Simulation summary

Calculations on UReB3 (space group P63/mmc) (+1.6% uniaxial strain along [11-20]) with DFT-r2SCAN yield a calculated band gap of 0.00 eV.
Calculations on GeSb₄Se₇ (space group P-3m1) with DFT-HSE06 yield a calculated band gap of 0.37 eV.
Calculations on NaUO3 (space group Pm-3m) with DFT-PBEsol yield a calculated band gap of 0.26 eV.
Calculations on CO₂ (space group Pbcn) (under 3 GPa) with DD-r2SCANH yield a calculated band gap of 11.69 eV.
With DFT-HSE06, we obtain for Zr5Se6Te4 (space group P-3m1) a calculated band gap of 0.00 eV.
Calculations on BaCaInO₆Ru (space group F-43m) (in the BaCaRuAlO₆ lattice) with DFT-HSE06 yield a calculated band gap of 2.25 eV.
Calculations on BrI₆Li (space group R-3m) with DFT-HSE06 yield a calculated band gap of 1.86 eV.
Calculations on AlZrSc5Sn (space group Amm2) with DFT-r2SCAN yield a calculated band gap of 0.00 eV.